Simulation summary

formula  system  functional  remark  energy relative to F on the surface [eV]
Al-terminated γ-TiAl(110) with subsurface interstitial F  indices of the four-atom cell, the most weakly bound atom of an adsorbed layer of 10.2 F atoms/nm² (7 per cell), with the others left on the surface, most stable site up to 2.15 Å deep  r2SCAN+rVV10 on rescaled rev-vdW-DF2 geometries  the same calculation in rev-vdW-DF2 missed its lab check on pure metals; the slab may have a lower magnetic state; metastable, as a structure with another adatom moved lies lower  2.40
subsurface F_i beneath Co/Si-terminated CoSi(100)  F coverage 5.1 atoms/nm² (4 per cell), most weakly bound atom at its most stable subsurface site within 2.15 Å of the surface, the rest staying adsorbed  RPBE on rescaled rev-vdW-DF2 geometries  the same calculation in rev-vdW-DF2 missed its lab check on pure metals  4.85
subsurface F_i beneath Ni/Si-terminated NiSi(010)  axes b < a < c, weakest-bound atom of a 5.2 F atoms/nm² adlayer (3 per cell), rest left on the surface, most stable site within 2.15 Å below the surface  rev-vdW-DF2  this method missed its lab check on pure metals; a host atom moved far off its site; metastable, as a structure with a displaced host atom lies lower  3.76
interstitial F atom beneath the Ru(10-10) surface  least strongly bound atom of the F adlayer (10.1 nm⁻², 7 per cell), lowest-energy site at a depth of 2.15 to 4.3 Å, other adatoms remaining on the surface  RPBE on rescaled rev-vdW-DF2 geometries  the same calculation in rev-vdW-DF2 missed its lab check on pure metals  5.57
interstitial F atom beneath the Cu(111) surface  least strongly bound atom of the F adlayer (5.9 nm⁻², 3 per cell), lowest-energy site at a depth of 2.15 to 4.3 Å, other adatoms remaining on the surface  rev-vdW-DF2  this method missed its lab check on pure metals; a host atom moved far off its site; metastable, as a structure with a displaced host atom lies lower  2.76
interstitial F beneath the Si-terminated (10-11) surface of hexagonal MoSi2  least strongly bound atom of the F adlayer (9.8 nm⁻², 7 per cell), lowest-energy site at a depth of 2.15 to 4.3 Å, other adatoms remaining on the surface  r2SCAN+rVV10 on rescaled rev-vdW-DF2 geometries  the same calculation in rev-vdW-DF2 missed its lab check on pure metals; metastable, as a structure with a displaced host atom lies lower; reference state: metastable, as a structure with a displaced host atom lies lower  4.67